Simulation summary

r2SCAN predicts that LiBI₄ (I4̄) has an electronic contribution to the dielectric constant of 3.72. r2SCAN gives K₂In₂SiS₄ (P2₁2₁2) a net spin moment of 0.0 μB/atom. r2SCAN gives Rb₃TbF₆ (R3) (remark: without LO-TO splitting) a top zone-centre optical mode of 467 cm-1. PBE predicts that SnNbS₂ (R3̄m) has a calculated bandgap of 0.0 eV.